Simulation summary

| formula | space group | system | functional | remark | smallest-magnitude principal value of the ¹³C hyperfine tensor [MHz] | ¹³C hyperfine principal value A2 (intermediate in magnitude) [MHz] | largest-magnitude principal value of the ¹³C hyperfine tensor [MHz] | core contribution to A_iso(¹³C) [MHz] |
|---|---|---|---|---|---|---|---|---|
| cubic diamond (carbon) | - | Si–vacancy defect pair (Si(C)–Va(C)), charge -1, spin 1/2, about C2h symmetry, nucleus: C with 3 C at 1.52 to 1.56 Å and 1 Si at 1.95 Å, 2.68 Å from the atom with the most spin, mean of 2 alike | hybrid DFT (HSE06) | - | -7.91 | -8.47 | -9.49 | 0.40 |
| 4H-silicon carbide | P63mc | Al–Be defect pair (Al(Si)–Be(Si)), 4H polytype, charge -1, spin 1, on the hexagonal site of Si and the hexagonal site of Si, about C1 symmetry, nucleus: C with 3 Si at 1.86 to 1.88 Å and 1 Be at 1.90 Å, 3.2 Å from the atom with the most spin | hybrid DFT (HSE06) | the ground state is unsure | 13.4 | 16.8 | 48.6 | -14.4 |